DFT results

We ran HSE06 hybrid DFT on MnNiPdSe<sub>6</sub> [P312] (remark: not the ground state) and found that its calculated electronic band gap is 0.00 eV.
We ran HSE06 hybrid DFT on Ag<sub>2</sub>Se<sub>3</sub>Si [C2/c] (in the Ag<sub>2</sub>SiS<sub>3</sub> lattice) and found that its calculated electronic band gap is 0.54 eV.
We ran HSE06 hybrid DFT on IrCoCuAl [F-43m] and found that its calculated electronic band gap is 0.00 eV.
When HgLaYZn [F-43m] is calculated with DFT-LDA, the calculated electronic band gap is 0.00 eV.
When zinc blende MgS is calculated with B3LYP, the calculated electronic band gap is 4.88 eV.
We ran vdW-DF3-opt2 on NiAs-type AlP [P63/mmc] and found that its calculated electronic band gap is 0.00 eV. In the lab, AlP (adamantine, F-43m) shows a band gap of 2.41 eV (300 K).
When Fe<sub>2</sub>RhTa [I4/mmm] is calculated with DFT-LDA, the calculated electronic band gap is 0.00 eV.
When AuBa<sub>2</sub>Cu [R3m] (under uniaxial strain of -1.2% in the [1-100] direction) is calculated with HSEsol, the calculated electronic band gap is 0.00 eV.